{"formula": "Bi1 Fe1 Te1", "sg": "P21/c", "xc": "r2SCAN meta-GGA", "hole mass (harmonic mean over directions) [m_e]": 0.501}